DFT results

r2SCAN+U predicts that AgMnO2 in C2/m, monoclinic has a maximum local magnetic moment of 3.00 μ_B, a saturation magnetic polarisation Js of 0.78 T, an absolute spin polarisation at the Fermi level of 92 % and a FM stabilisation energy against the most favourable competing order of 11 meV per magnetic atom.
PBE predicts that sodium chromium disulfide in Fd-3m, cubic has a total magnetic moment per atom of 0.75 μB/atom.
PBE predicts that SrPbO3 in Pnma (species: O2, start: crystal) has a ΔE for O2 release of 1.14 eV per molecule and a relative mass loss Δm/m0 for the first O2 release step of 2.3 %.
r²SCAN gives tetratin triphosphide in R-3m, rhombohedral a formation energy of -0.01 eV per atom.